formula & symmetry & case & method & remark & result \\
\hline
gaseous GaH3(thf) & - & name: trihydrido(tetrahydrofuran)gallium & B2GP-PLYP-D3(BJ)//ωB97X-D3(BJ) & not checked against measurements; the ion is at best metastable; a dipole-bound anion wouldn't show in this basis & adiabatic electron affinity for forming the anion as weakly bound fragments -0.27 eV \\
the gas-phase dissociation GaMe3(PH3)⁺ → GaMe2(PH3)⁺ + CH3 & - & - & ωB97M-V//ωB97X-D3(BJ) & not checked against measurements & ΔE_diss(0 K) 0.45 eV \\
Ga1 In1 O4 Zn1 & P2/m & Al–vacancy complex (Al(Ga)–V(O)), Ga/Zn row ordering, q = 0, O site with 2 × Ga at 1.88–2.15 Å and 2 × Zn at 1.97 Å & DFT-r2SCAN & such values missed their lab check & initial-state ΔBE(O 1s) vs. defect-free crystal (single atom at r = 1.8 Å from defect center) -0.09 eV; O 1s ΔBE (initial state, defective minus perfect crystal, 2-atom average at 1.9 Å from the defect center) 0.11 eV; initial-state ΔBE(O 1s) vs. defect-free crystal (single atom at r = 3.0 Å from defect center) 0.02 eV; O 1s BE(defective) − BE(pristine), initial state only, 2-atom mean for the lower-valued of 2 kinds of site at 3.4 Å from the defect centre -0.08 eV; initial-state O 1s core-level binding energy shift relative to the pristine crystal, averaged over 2 atoms at 3.4 Å from the defect center (higher value of 2 inequivalent site types at that distance) 0.03 eV; initial-state ΔBE(O 1s) vs. defect-free crystal (single atom at r = 4.0 Å from defect center) -0.11 eV \\
cluster of 6 In atoms on freestanding single-layer MoS2 with one S vacancy per 16 top-layer S sites & - & no chemical reaction with the support & DFT-PBEsol & the same calculation in r2SCAN+rVV10 missed its lab check; a larger cell may hold a lower, longer shape; the flat form isn't level & energy of the heaped or upright form less the flat-lying form 0.03 eV \\
non-crystalline In-Ga oxide of metal composition In:Ga = 1:1 & - & O atom (bonded to 1 In and 2 Ga; 3.20 Å from the defect) at an O vacancy holding two H (charge 0; as two H on metals; the missing O was bonded to 1 In and 2 Ga; nearest metals Ga at 1.9 Å, Ga at 2.0 Å, In at 2.2 Å, In at 3.5 Å and Ga at 3.7 Å) & HSE06 on r2SCAN geometries & such values missed their lab check; a learned potential made the glass & ¹⁷O quadrupolar coupling constant C_Q 4.99 MHz \\
Ta & Im-3m & Mg migration by the vacancy mechanism, path: the lowest for long-range travel, on Ta's site, paired with a vacancy of Ta & RPBE & a rival form or path lies close; the same calculation in PBEsol missed its lab check & lowest principal component of the activation elastic dipole tensor, transition state minus the orientation average of the ground state (positive if the crystal expands) -2.9 eV; ΔP2 (ΔP1 ≤ ΔP2 ≤ ΔP3), principal values of the saddle-point elastic dipole minus the orientation-averaged ground-state dipole, positive = expansive 1.6 eV; ΔP_max, largest principal elastic dipole of the transition state after subtracting the orientation-averaged ground-state dipole (positive for dilatation of the crystal) 3.4 eV \\
In-Ga-Zn oxide (amorphous, 1:3:6 metal atomic ratio) & - & Ga atom (neighbours O at 1.78, 1.90, 1.93 and 1.97 Å; nearest metal Ga at 2.84 Å; 2.37 Å from the defect) at an O vacancy (charge +2; the missing O was bonded to 1 Ga and 2 Zn; nearest metals Zn at 1.9 Å, Ga at 2.4 Å, Zn at 2.5 Å, Ga at 2.8 Å and Zn at 3.6 Å) & HSE06 ΔSCF on r2SCAN geometries & not checked against measurements; a learned potential made the glass; without the cell's charged background, about 0.2 eV higher per unit of positive charge & gallium 2p core-level binding energy minus its mean value in the film without defects 0.66 eV \\
In11 La5 Ni6 & Cmmm & r2SCAN cell and atomic positions, with b > a > c & DFT-PBEsol & - & average Fermi velocity 3.29 ×10⁵ m/s \\